{"formula": "low-density a-InGaZnO₄ model with ρ = 4.75 g·cm⁻³", "case": "O atom (of a hydroxyl; neighbours Ga at 1.88 Å (which has 4 O), In at 2.14 Å (5 O); H at 1.002 Å; 1.0 Å from the defect) at interstitial H (charge -1; as a hydroxyl; nearest metals Ga at 2.4 Å, Zn at 2.7 Å, In at 2.7 Å, In at 2.9 Å and Ga at 2.9 Å)", "xc": "LAK on r²SCAN geometries", "remark": "such values missed their lab check; a learned potential made the glass; it may ionize in a larger cell; metals trap two of the electrons, and in HSE06 such forms are almost never as stable as charge +1", "quadrupole coupling C_Q of ¹⁷O [MHz]": 6.32, "field-gradient asymmetry η": 0.40}
{"formula": "amorphous InGaZnO_x (In/Ga/Zn molar ratio 1/3/2)", "case": "O atom (bonded to 1 In, 2 Ga and 1 Zn; 2.96 Å from the defect) at an O vacancy holding one H (charge +1; as H on metal; the missing O was bonded to 2 In and 1 Ga; nearest metals Ga at 1.8 Å, In at 2.1 Å, In at 2.2 Å, Ga at 3.1 Å and Ga at 3.2 Å)", "xc": "LAK on r²SCAN geometries", "remark": "such values missed their lab check; a learned potential made the glass", "quadrupole coupling C_Q of ¹⁷O [MHz]": -1.37}
{"formula": "amorphous ternary oxide containing indium and zinc in a mole ratio of 2 to 1", "case": "O atom (bonded to 2 In and 2 Zn at 1.96 to 2.52 Å), defect-free, quenched sample 2", "xc": "HSE06 on r²SCAN geometries", "remark": "such values missed their lab check; a learned potential made the glass", "quadrupole coupling C_Q of ¹⁷O [MHz]": 2.82}
{"formula": "amorphous InGaZnO_x (In/Ga/Zn molar ratio 3/1/1)", "case": "O atom (bonded to 1 In, 1 Ga and 2 Zn; 2.65 Å from the defect) at interstitial H (charge -1; as a hydroxyl; nearest metals Ga at 2.4 Å, Zn at 2.7 Å, Ga at 2.8 Å, Zn at 2.8 Å and Zn at 3.0 Å)", "xc": "r2SCAN", "remark": "such values missed their lab check; a learned potential made the glass; it may ionize in a larger cell; metals trap two of the electrons, and in HSE06 such forms are almost never as stable as charge +1; includes a lasting rearrangement of the glass", "quadrupole coupling C_Q of ¹⁷O [MHz]": 2.97, "field-gradient asymmetry η": 0.50}
{"formula": "amorphous In-Zn oxide (In:Zn = 1:2)", "case": "O atom (bonded to 4 In at 2.17 to 2.37 Å), defect-free, quenched sample 2", "xc": "HSE06 on r²SCAN geometries", "remark": "such values missed their lab check; a learned potential made the glass", "quadrupole coupling C_Q of ¹⁷O [MHz]": 4.78}
{"formula": "amorphous InGaZnO_x (In/Ga/Zn molar ratio 3/1/2)", "case": "O atom (bonded to 2 In and 2 Zn at 1.93 to 2.29 Å), defect-free, quenched sample 3", "xc": "r²SCAN with semicore states", "remark": "such values missed their lab check; a learned potential made the glass", "quadrupole coupling C_Q of ¹⁷O [MHz]": -1.83}
{"formula": "amorphous InGaZnO_x (In/Ga/Zn molar ratio 4/2/3)", "case": "O atom (bonded to 3 In and 1 Zn; 3.44 Å from the defect) at interstitial H (charge -1; as a hydroxyl; nearest metals Zn at 2.6 Å, In at 2.6 Å, In at 2.7 Å, Ga at 2.8 Å and Ga at 3.1 Å)", "xc": "r2SCAN", "remark": "such values missed their lab check; a learned potential made the glass; it may ionize in a larger cell; metals trap two of the electrons, and in HSE06 such forms are almost never as stable as charge +1", "quadrupole coupling C_Q of ¹⁷O [MHz]": 4.04, "field-gradient asymmetry η": 0.08}
{"formula": "amorphous InGaZnO_x (In/Ga/Zn molar ratio 1/1/4)", "case": "O atom (bonded to 2 In, 1 Ga and 1 Zn; to 1 In, 1 Ga and 2 Zn without the defect; 2.71 Å from the defect) at interstitial H (charge +1; as a hydroxyl; nearest metals Zn at 2.5 Å, In at 2.6 Å, Ga at 2.7 Å, In at 2.8 Å and Zn at 2.9 Å)", "xc": "r2SCAN", "remark": "such values missed their lab check; a learned potential made the glass", "quadrupole coupling C_Q of ¹⁷O [MHz]": 2.26, "field-gradient asymmetry η": 0.65}
{"formula": "amorphous In-Ga-Zn oxide (In:Ga:Zn = 3:2:1)", "case": "O atom (bonded to 2 In and 2 Ga; 2.61 Å from the defect) at interstitial H (charge -1; as a hydroxyl; nearest metals Zn at 2.3 Å, Ga at 2.5 Å, In at 2.7 Å, In at 2.7 Å and In at 2.7 Å)", "xc": "r2SCAN", "remark": "such values missed their lab check; a learned potential made the glass; it may ionize in a larger cell; metals trap two of the electrons, and in HSE06 such forms are almost never as stable as charge +1; includes a lasting rearrangement of the glass", "quadrupole coupling C_Q of ¹⁷O [MHz]": 3.67, "field-gradient asymmetry η": 0.46}
{"formula": "amorphous InGaZnO_x (In/Ga/Zn molar ratio 2/1/1)", "case": "O atom (bonded to 1 In, 1 Ga and 1 Zn at 1.85 to 2.05 Å), defect-free, quenched sample 7", "xc": "LAK on r²SCAN geometries", "remark": "such values missed their lab check; a learned potential made the glass; the sign means little, as η is near 1", "quadrupole coupling C_Q of ¹⁷O [MHz]": 3.37}
{"formula": "amorphous ternary oxide containing indium and gallium in a mole ratio of 2 to 1", "case": "O atom (bonded to 4 In; to 5 In without the defect; 2.65 Å from the defect) at an O vacancy holding two H (charge 0; as two H on metals; the missing O was bonded to 4 In; nearest metals In at 2.1 Å, In at 2.2 Å, In at 2.6 Å, In at 2.6 Å and In at 3.5 Å)", "xc": "HSE06 on r²SCAN geometries", "remark": "such values missed their lab check; a learned potential made the glass", "quadrupole coupling C_Q of ¹⁷O [MHz]": -1.89}
{"formula": "amorphous ternary oxide containing gallium and zinc in a mole ratio of 2 to 1", "case": "O atom (bonded to 3 Ga at 1.87 to 1.93 Å) (the higher in coupling of 2 such), defect-free, quenched sample 1", "xc": "r²SCAN with semicore states", "remark": "such values missed their lab check; a learned potential made the glass", "quadrupole coupling C_Q of ¹⁷O [MHz]": 5.64}
{"formula": "amorphous ternary oxide containing indium and zinc in a mole ratio of 1 to 5", "case": "O atom (bonded to 2 In and 1 Zn; 3.44 Å from the defect) at an O vacancy holding one H (charge -1; as H on metal; the missing O was bonded to 3 In; nearest metals In at 2.1 Å, In at 2.1 Å, In at 2.3 Å, In at 3.5 Å and Zn at 3.5 Å)", "xc": "r2SCAN", "remark": "such values missed their lab check; a learned potential made the glass; it may ionize in a larger cell; metals trap two of the electrons, and in HSE06 such forms are almost never as stable as charge +1", "quadrupole coupling C_Q of ¹⁷O [MHz]": 5.30, "field-gradient asymmetry η": 0.42}
{"formula": "amorphous InGaZnO_x (In/Ga/Zn molar ratio 4/1/1)", "case": "O atom (bonded to 1 In, 2 Ga and 1 Zn; 2.68 Å from the defect) at interstitial H (charge +1; as a hydroxyl; nearest metals Ga at 2.4 Å, In at 2.7 Å, In at 2.7 Å, Ga at 2.9 Å and Ga at 3.1 Å)", "xc": "LAK on r²SCAN geometries", "remark": "such values missed their lab check; a learned potential made the glass", "quadrupole coupling C_Q of ¹⁷O [MHz]": 3.90}
{"formula": "amorphous ternary oxide containing gallium and zinc in a mole ratio of 1 to 5", "case": "O atom (bonded to 1 Ga and 2 Zn; 2.94 Å from the defect) at an O vacancy holding one H (charge -1; as H on metal; the missing O was bonded to 4 Zn; nearest metals Zn at 1.8 Å, Zn at 1.8 Å, Zn at 2.2 Å, Zn at 2.7 Å and Zn at 3.3 Å)", "xc": "r2SCAN", "remark": "such values missed their lab check; a learned potential made the glass; metals trap two of the electrons, and in HSE06 such forms are almost never as stable as charge +1", "quadrupole coupling C_Q of ¹⁷O [MHz]": 4.98, "field-gradient asymmetry η": 0.75}
{"formula": "amorphous In-Zn oxide (In:Zn = 1:3)", "case": "O atom (bonded to 4 Zn; to 3 Zn without the defect; 3.79 Å from the defect) at interstitial H (charge +1; as a hydroxyl; nearest metals Zn at 2.4 Å, Zn at 2.5 Å, Zn at 2.6 Å, In at 2.7 Å and Zn at 2.8 Å)", "xc": "HSE06 on r²SCAN geometries", "remark": "such values missed their lab check; a learned potential made the glass; includes a lasting rearrangement of the glass", "quadrupole coupling C_Q of ¹⁷O [MHz]": 4.48}